First-principles data

With r²SCAN, we obtain for Sb2Te2Se in Immm a frequency of the lowest Γ-point optical mode (negative values denote imaginary frequencies) of -69.71 cm^-1.
Calculations on Hg3GeO4 in P1 with rVV10 yield a formation energy from the elements of -0.82 eV per atom.
With r2SCAN-L, we obtain for Bi1 Ni1 Sc2 in Amm2 a formation energy from the elements of -0.46 eV per atom.
With PET-OMat-S (machine-learned potential), we obtain for Al1 Ga1 In2 S4 in Cm (+1% isotropic strain within the (010) plane) a volume of 25.3 A^3/atom.
Calculations on Cd2 Mg1 Se4 Zn1 in R3m with SevenNet-0 (machine-learned potential) yield a G_VRH of 16.31 GPa, an E_Hill of 43.91 GPa, an elastic modulus C11 of 73.43 GPa, an elastic modulus C12 of 36.05 GPa, an elastic modulus C13 of 32.15 GPa and an elastic modulus C33 of 79.59 GPa.
Calculations on Au2 Ge1 Hg1 Te4 in I-42m (ε_[100] = -1%, uniaxial) with r²SCAN yield a density of states within about 0.2 eV of the Fermi energy of 0.107 states/eV per atom, an elastic strain energy of 0.259 meV per atom and a σ_uniaxial (tensile > 0) of -0.259 GPa.
Calculations on C1 Si3 in P-4m2 (-0.8% isotropic strain within the (001) plane) with M06-SX yield a computed electronic band gap of 0.00 eV.
With PET-OMAD-S (machine-learned potential), we obtain for In2Al3As4Bi in R3m (remark: without LO-TO splitting) a maximum zone-center phonon frequency (no LO-TO splitting) of 350 cm^-1.
Calculations on Al1 La3 O1 in Pm-3m (shear strain of +2.25% between the [110] and [001] directions) with GGA-PBEsol (remark: without LO-TO splitting) yield a maximum zone-center phonon frequency (no LO-TO splitting) of 373 cm^-1.
Calculations on bismuth orthoarsenate in I41/a with AM05 yield a computed electronic band gap of 2.84 eV.
With GGA-PBEsol, we obtain for Be2 Cd2 Hg1 Se5 in R3m (remark: without LO-TO splitting) a maximum zone-center phonon frequency (no LO-TO splitting) of 544 cm^-1.
Calculations on As1 Bi2 In4 P1 in I-4 with r²SCAN yield a ρ of 6.324 g/cm³, a mean distance to the closest neighbouring atom of 2.676 Å, an a of 6.392 Å, a c of 12.64 Å, a mean As–neighbor distance (4 nearest neighbors) of 2.665 Å and a mean P–neighbor distance (4 nearest neighbors) of 2.588 Å.
With GGA-PBEsol, we obtain for AuSbO4 in C2/c (remark: doubtful) an average lattice thermal conductivity at room temperature of 14.48 W/m-K and an average κL at room temperature (isotopically pure) of 14.52 W/m-K.
Experiment gives Ga2Te3 (sphalerite type, F-43m) a band gap of 1.1 eV. With HSE, we obtain for gallium sesquitelluride in Imm2 a computed electronic band gap of 0.97 eV.
Calculations on Ca4N2HBr in R-3m with GGA-PBEsol yield a frequency of the lowest Γ-point optical mode (negative values denote imaginary frequencies) of 66.52 cm^-1, an ε∞ (isotropic average) of 5.273, a directionally averaged long-wavelength refractive index of 2.296 and a birefringence (ne − no) of -0.026.
With HSE, we obtain for Nb5Mn in P4/mmm a volume of 16.6 A^3/atom.